First-principles data

Within LC-ωPBE-D3(BJ)/SMD//B3LYP-D4, the aqueous cleavage of the Ge-Si bond of GeH2(SiH3)-SiH3 (a cluster model of SiGe) by HF (6 further explicit waters, etchant at 1 mol/L, direct path with no adduct) (remark: this method missed its lab check; ωB97M-V's barriers for Ge and SiGe are far above those from measured etch rates) is found to have a Gibbs energy of activation at 25 °C taken as the largest increase from the reactants or any preceding minimum of 179.2 kJ/mol and a lg(k/s⁻¹) per bond from Eyring theory at 25 °C and c(etchant) = 1 mol/L of -18.6.

Within HISS + one-dimensional multiphonon theory with HSE06 coupling, a pair made of an In vacancy and Mo replacing In in bixbyite In2O3 (In sites: CN = 6 to O, d_avg = 2.18 Å, and CN = 6 to O, d_avg = 2.19 Å, M = 1 μB (q = +1), 0 μB (q = 0)) (remark: one charge is never the lowest (negative U); the host also self-traps holes; from an extrapolated curve; such values missed their lab check badly, and real capture can be far faster) is found to have a hole capture cross section by direct multiphonon emission at 300 K for the defect in charge state 0 of 3.8e-15 cm².

An O atom (bonded to 2 In and 2 Zn; 3.43 Å from the defect) at interstitial H (charge +1; as a hydroxyl; nearest metals Zn at 2.3 Å, In at 2.5 Å, In at 2.6 Å, In at 2.8 Å and In at 2.9 Å) in amorphous indium-zinc oxide (1:2 In:Zn) was studied in LAK on r2SCAN geometries (remark: such values missed their lab check; a learned potential made the glass), where its oxygen-17 quadrupolar coupling C_Q equals -2.10 MHz.

the gas-phase ligand exchange RuOF4 + AlH(CH3)2 → RuH(O)F3 + Al(CH3)2F was studied in r2SCAN-D4//ωB97X-D3(BJ) (remark: not checked against measurements; a far lower saddle may exist), where its activation enthalpy ΔH‡ at 298 K for the singlet pathway from isolated reactants equals -53.4 kJ/mol.

oxygen-vacancy–nitrogen complex near the interface of an amorphous Al2O3 film on amorphous InGa3Zn2O8 (in the amorphous Al2O3, 5.2 Å away from interface 1) was studied in HSE06 (remark: one site in one model), where its Q(N) from IAO analysis, charge state +3 equals -0.13 e and its peak single-atom spin from Hirshfeld population analysis, on N, in the +3 charge state equals 0.99 μB.

Within TASK, In replacing Al near the interface of an amorphous Al2O3 layer on amorphous In3GaZn2O8 (0.4 Å from interface 1 in a-In3GaZn2O8, coordinated by 5 O) (remark: one site in one model; shallow levels aren't counted) is found to have an only stable charge state within the gap of amorphous In3GaZn2O8 of 0.00 e.

Br replacing Se in ordered ZnSe0.25S0.75 (P-43m) (ordered alloy, at the chemical-potential limit that minimizes the defect formation energy, μ_Br = -1.57 eV and μ_Se = -1.7 eV referenced to the elements) was studied in r2SCAN with HSE06 band edges (remark: not checked against measurements), where its defect formation energy ΔH_D,q (q = +1, E_F = E_V) equals -1.32 eV, its defect formation energy ΔH_D,q (q = -1, E_F = E_V) equals 4.97 eV and its defect formation energy at mid-gap equals 0.19 eV.

grain-boundary Bi in fcc Cu (Σ9 asymmetric tilt, planes (111)/(-1-15), axis [1-10]) (solute on the Cu site 1.6 Å away from the interface plane, boundary area of 1.00 nm² per solute atom) was studied in r2SCAN (remark: this method missed its lab check), where its segregation energy relative to a substitutional site in bulk Cu (negative = favorable segregation) equals -0.62 eV.